Compound, Space group, Case, Method, Remark, Result
SnZr3N, "Cmcm, #63", "(100) surface, 3.4 Å film", vdW-DF2, doubtful: it includes the strain energy of another functional's geometry, surface energy per unit area 1.30 J m-2
Zn4O3S, "I-42m, #121", "(100) surface, 7.2 Å film", vdW-DF2, -, EA 4.95 eV
TiHf9N4, "P-1, #2", close pair, r2SCAN-L, -, density of states within about 0.4 eV of the Fermi energy 0.562 states/eV per atom
trinickel silicide (Ni3Si), "Pm-3m, #221", "As_Ni center, 1 in 24", OFR2, doubtful: it includes the strain energy of another functional's geometry, substitutional energy 1.96 eV
Bi2MgSr2, "Cmc2_1, #36", "(100) surface, 9.7 Å film", DFT-r2SCAN, -, EA 3.15 eV
Ga5N2P2Sb, "R3m, #160", -, DFT-PBEsol, -, lowest zone-center optical phonon frequency (negative if imaginary) 29.92 cm⁻¹
Ga2Fe2S5, "P-3m1, #164", "2D form, 2 layers", r2SCAN+rVV10, not the ground state, average nearest-neighbour interatomic distance 2.321 angstrom; separation of the outermost nuclei along the surface normal 26.94 angstrom; average layer spacing d_avg 15.06 angstrom
lanthanum aluminium oxide (LaAlO3), "C2/c, #15", "(010) surface, 9.8 Å film", TM, -, ionization energy 5.27 eV
ZnLi5Cu8, "C2/m, #12", -, DFT-r2SCAN, -, mean atomic volume 12.1 A^3/atom
Al3Cu2Sr, "Cmcm, #63", -, HSEsol, -, density of states within about 0.4 eV of the Fermi energy 0.179 states/eV per atom
Mg2Ca6Ba, "P4/mmm, #123", "neutral V_Ca center (site 3 of 3), 36-atom cell, from the pure elements", DFT-HSE06, doubtful: it includes the strain energy of another functional's geometry, defect formation energy 1.03 eV
TiCrAl4Ga2, P4/mmm, -, DFT-r2SCAN, doubtful: it includes the strain energy of another functional's geometry, ΔH_mix relative to TiCrAl6 (P4/mmm) and TiCrGa6 (P4/mmm) -12.71 meV per atom
Pt4CoFe3, "P4/mmm, #123", "(110) surface, 7.6 Å film", DFT-r2SCAN, -, magnetization M 1.68 μ_B/atom
Sc4MgC2S, "P-6m2, #187", "(11-20) surface, 8.4 Å film", SCAN+rVV10, doubtful: it includes the strain energy of another functional's geometry, surface energy per unit area 1.69 J m-2
SnIn4O8, "C2/m, #12", "neutral V_O center (next to 4 In), 26-atom cell, from the pure elements", optB86b-vdW, doubtful: it includes the strain energy of another functional's geometry, defect formation energy 3.65 eV
CuAu2Ta, "P4/mmm, #123", "(110) surface, 8.2 Å film", DFT-r2SCAN, -, surface energy per unit area 1.68 J m-2
GaPt2Mg4Ge, "P-6m2, #187", "(11-20) surface, 10.9 Å film", rMS-RPBEl, doubtful: it includes the strain energy of another functional's geometry, surface energy per unit area 1.13 J m-2
Nb2Zr4Hf2CN7, "C2/m, #12", middle pair, DFT-r2SCAN, -, minimum C–C separation 4.514 angstrom
Ni9Co3Fe4, "P-4m2, #115", "Pd_Ni center (site 3 of 5), 5.56% Pd", DFT-r2SCAN, -, density of states within about 0.4 eV of the Fermi energy 0.568 states/eV per atom; spin polarization near the Fermi level -54.90 %; total spin magnetic moment of the cell 46.58 μ_B; largest single-site spin moment (m_max) 3.226 μ_B
aluminum chloride oxide (AlOCl), -, 2D form, HLE17, -, ionization energy 9.98 eV
Al2In3Ti3, "P-62m, #189", -, DFT-HSE06, -, computed E_g 0.00 eV
In4ScY3N8, "Cm, #8", -, r2SCANh, -, computed widest band gap in the vicinity of the Fermi level 2.059 eV; computed gap between the highest occupied and lowest unoccupied levels 2.059 eV
Sn7Ni3, "Im-3m, #229", "neutral Sn_Ni center, 40-atom cell", DFT-HSE06, doubtful, density of states within about 0.4 eV of the Fermi energy 0.368 states/eV per atom
AuCo2Hf2, "P4/mbm, #127", -, DFT-PBEsol, -, computed E_g 0.00 eV